Computed values

With B3LYP, we obtain for tungsten trioxide (No. 113) ((001)-plane biaxial strain: +0.75%) a computed Eg of 3.11 eV. In experiments on unstrained WO3 (P21/c), the band gap is 2.76 eV.
Calculations on Be2Cd3Te5 (No. 119) with r2SCAN yield a computed Eg of 1.82 eV.
With rev-vdW-DF2, we obtain for NbZn2 (No. 139) a computed Eg of 0.00 eV.
With HSE06, we obtain for W2V3MoCr2 (I4mm) a computed Eg of 0.00 eV.